First-principles data

Compound & Space group & Method & Absorption cross section per particle volume (C$_{abs}$/V) for a small sphere immersed in water, 400 to 700 nm [μm²/μm³] & Absorption cross section per particle volume (C$_{abs}$/V) for a small sphere immersed in water, 700 to 1350 nm [μm²/μm³] \\
\hline
La2Mg3Ag2 & C2/m & DFT (r2SCAN) & 25 & 4.7 \\